DFT results

DFT-LDA gives Nb4S3Se4Te [P3m1, #156] (remark: doubtful: it includes the strain energy of another functional's geometry) an E_f of -0.94 eV per atom.

DFT-LDA predicts that SrAl2SnO6 [I-42m, #121] has an E_f of -2.85 eV per atom.

As measured, TaC (Fm-3m) has a formation enthalpy of -146.5 kJ/mol (298 K). GGA-PBEsol predicts that TaC [P6_3mc, #186] (initial symmetry P63mc, configuration 2) has an E_f of -0.04 eV per atom.

r2SCAN+rVV10 gives In8TeSSe6 [P3m1] an E_f of -0.63 eV per atom.

GGA-PBEsol predicts that PbAl2ZrO6 [R32, #155] (remark: doubtful: it includes the strain energy of another functional's geometry) has an E_f of -2.71 eV per atom.

RPBE gives AgCuSn2 [Pmma] an E_f of 0.04 eV per atom.

GGA-PBE predicts that a sheet of MnGaAlTe4 has an E_f of -0.20 eV per atom.

GGA-PBE predicts that Pb2RuSnO6 [Pmm2, #25] has an E_f of -1.13 eV per atom.